Simulation summary

We ran DFT-r2SCAN on K₂SiAs₂ (Ibam, #72) and found that its energy of the cheapest swap of two unlike atoms is 2.55 eV.
We ran DFT-r2SCAN on a (1 1 6)-oriented surface of Ni₂TbP₂ (I4/mmm, #139) (treated as non-magnetic) and found that its surface energy is 1.29 J/m2.
We ran DFT-r2SCAN on Be₂Si₂As₃P (C2, #5) and found that its bulk modulus is 88 GPa.
We ran r2SCAN+U on Ti₇Cr₈LaF₄₈ (R-3, #148) and found that its density is 3.64 g/cm³ and its energy above competing phases is 18 meV/atom.
When Te₁₇Se₁₂ (P1, #1) is calculated with DFT-HSE06, the computed band gap is 0.74 eV.
When a (02-21)-oriented surface of Fe₇W₆ (R-3m, #166) is calculated with DFT-r2SCAN, the surface energy is 3.08 J/m2.
When CuAsSe (Pbcn) is calculated with DFT-r2SCAN, the shear modulus is 29 GPa and the Young's modulus is 75 GPa.
When WTaLiO₆ (R3, #146) is calculated with r2SCAN+rVV10, the volume is 11.4 Å³/atom.
We ran r2SCAN with the RPA's correction on the V_O⁰ defect in Ta₄BaO₆ (P4/mmm, #123) and found that its energy of a vacancy of O with the RPA's correction is 5.88 eV.
We ran DFT-r2SCAN on a (1 0 0)-oriented surface of UCd₂O₅ (C2/c, #15) and found that its surface energy is 0.72 J/m2.
When cadmium silicon phosphide chalcopyrite is calculated with derived from HSE06, and from the study of doping limits (r2SCAN, against HSE06's band edges), the span between the two doping limits is 2.17 eV.
When SnSr₆O₈ (Fm-3m, #225) is calculated with DFT-r2SCAN, the density is 4.93 g/cm³, the energy above competing phases is 30 meV/atom and the cohesive energy is 5.22 eV/atom.